First-principles data

HBr adsorbed on bare tetragonal SrTiO3(001), SrO-ended, coverage 0.83 per nm², intact; r2SCAN+rVV10 (remark: the real surface's reconstruction is left out; at best metastable, as a reacted form is lower in r2SCAN+rVV10); shortest bond from adsorbate Br to surface Sr 3.50 Å; largest change in Br-H bond length on adsorption 0.029 Å